According to rVV10, MgSiS₃ [Cm, no. 8] (pressure: 1.5 GPa) has a volume of 21 Å³/atom. According to PET-OMat-S (machine-learned potential), ReSb₄ [P-1, no. 2] (+1% biaxial strain parallel to (100)) has a volume of 27 Å³/atom. According to PET-OMAD-S+D3(BJ) (machine-learned potential), ordered In₀.₂₅Al₀.₅Ga₀.₂₅P₀.₂₅As₀.₇₅ [Pm, no. 6] has a volume of 23 Å³/atom. According to PET-OMat-S+D3(BJ) (machine-learned potential), BiSb₃Te₆ [R3m, no. 160] has a volume of 32 Å³/atom. According to AM05, BiTaSe₄ [Cmmm, no. 65] has a volume of 28 Å³/atom. According to PET-OMat-S (machine-learned potential), ordered CoSi₀.₅Ge₀.₅ [Pmc2₁, no. 26] has a volume of 13 Å³/atom. At the DFT-PBE level, Y₃InGa₃AlN₈ [Pm, no. 6] (+1% [001] uniaxial strain) shows a volume of 15 Å³/atom. According to DFT (r2SCAN), SrSn₃ [Pm-3m, no. 221] has a volume of 28 Å³/atom.